First-principles data

[rev-vdW-DF2] Hdmap adsorbed on Al-terminated Ni2Al3(10-11), Hdmap: 1-dimethylamino-2-propanol: ZPE change on adsorption = 0.03 eV, net atoms-in-molecules (AIM) charge of the adsorbate = -0.32 e, change in work function due to adsorption of one adsorbate per 1.21 nm² = -1.26 eV, highest harmonic vibrational frequency of the adsorbate = 3345 1/cm
[rev-vdW-DF2] SiHF3 adsorbed on silicon-terminated ZrSi2(021) (lattice axes c < a < b): ZPE change on adsorption = 0.02 eV, net atoms-in-molecules (AIM) charge of the adsorbate = -0.06 e, change in work function due to adsorption of one adsorbate per 0.92 nm² = 0.08 eV, highest harmonic vibrational frequency of the adsorbate = 2299 1/cm